Calculated properties

Calculations on the (100) Al3PdCe surface in I4mm, no. 107 (t_film = 8.5 Å) with r2SCAN+D3(BJ) yield a surface energy of 1.7 J/m2. Calculations on the (001) Sn3HgSbAs surface in P2_1/m, no. 11 (t_film = 8.9 Å) with PBEsol+D3(BJ) (remark: doubtful: it includes the strain energy of another functional's geometry) yield a surface energy of 0.8 J/m2. With PET-OMAD-S (machine-learned potential), we obtain for the (100) Mo3WC4 surface in Pmn2_1, no. 31 (t_film = 4.3 Å) a surface energy of 3.7 J/m2. Calculations on the (110) surface of Ti2TaNbC4 in P4mm (6.6 Å film) with DFT-PBEsol yield a surface energy of 1.8 J/m2. Calculations on the (010) surface of Pt3SSe3Te2 in Cm (5.8 Å film) with PET-OMAD-S (machine-learned potential) (remark: doubtful: the cell's symmetry or starting geometry may have kept it from a lower structure) yield a surface energy of 0.9 J/m2. With DFT-r2SCAN, we obtain for the (10-11) Ti2Se3 surface in R-3c, no. 167 (t_film = 7.8 Å) a surface energy of 0.9 J/m2. Calculations on the (100) AlCuNi2 surface in I4/mmm, no. 139 (t_film = 7.4 Å) with DFT-PBEsol yield a surface energy of 2.3 J/m2. With HISS, we obtain for the (100) surface of HfGeSi2O8 in Cmm2 (9.2 Å film) (remark: doubtful: it includes the strain energy of another functional's geometry) a surface energy of 1.2 J/m2. With r2SCAN+D3(BJ)-ATM, we obtain for the (100) AlCuCa surface in Pnma, no. 62 (t_film = 7.0 Å) a surface energy of 1.3 J/m2. With PET-OMat-S (machine-learned potential), we obtain for the (100) Cu5Co2 surface in Immm, no. 71 (t_film = 3.7 Å) a surface energy of 1.9 J/m2. Calculations on the (11-20) GaV4GeC2 surface in P-6m2, no. 187 (t_film = 4.4 Å) with DFT-r2SCAN yield a surface energy of 2.5 J/m2. Calculations on the (100) Cu5Ge surface in Cmmm, no. 65 (t_film = 5.5 Å) with HISS (remark: doubtful: it includes the strain energy of another functional's geometry) yield a surface energy of 1.3 J/m2.